With r2SCAN fit to orders, we obtain for orthorhombic Fe₂Y₂Ba₄O₁₁ (Pmc2₁) (transition: Curie) a Weiss temperature θ from a fit to spin-configuration energies of -9 K.